Calculated properties

L10 VPt, ε = +2% along [001], all other strain components zero by DFT-PBEsol (remark: without LO-TO splitting) → highest-frequency Γ mode without LO–TO splitting 212 cm^-1
TiSi$_2$C$_3$ (P3m1) by MACE-MPA-0 (machine-learned potential) (remark: without LO-TO splitting) → highest-frequency Γ mode without LO–TO splitting 722 cm^-1